First-principles data

With HSE06, we obtain for the (1 0 0) face of NaMg2InSe4 [I-42m, tetragonal] (9.4 Å thick) an electron affinity of 3.9 eV. With PET-OMat-S (machine-learned potential), we obtain for neutral V(Ge) (site 4 of 14) in Ge7Si [Pm, monoclinic] (supercell of 32 atoms, under silicon-rich conditions) a formation energy of 2.4 eV.